Simulation summary

initially bare Si(100), with buckled dimers (p(2×2)), after adding 10.2 Cl per nm², one impact of a neutral 50 eV Ar atom, incident along the normal, aimed at a point 0.1 Å from the middle of the widest gap between the top atoms, on a line that passes 0.29 Å from Cl 1.1 Å below the top and 0.60 Å from Si 3.0 Å below the top, slab at 0 K; RPBE on r²SCAN geometries (remark: not checked against measurements; the slab is thin for this impact; not converged with the k-mesh; one trajectory, not a mean); ΔE from the pre-impact slab and free projectile to the relaxed slab and everything that left it, at rest: 10.64 eV
single-silanol α-cristobalite SiO2(101) (4.9 nm⁻²) dosed with 2.5 nm⁻² HF, one impact of a neutral 25 eV Ar atom, impinging along the normal, aimed 0.1 Å from the highest Si, with the line 0.65 Å from an F atom 0.4 Å over the top and 0.10 Å from an Si atom 1.1 Å under the top, surface at 0 K; RPBE on r²SCAN geometries (remark: not checked against measurements; a longer run might end differently; one trajectory, not a mean); ΔE from the pre-impact slab and free projectile to the relaxed slab and everything that left it, at rest: 1.92 eV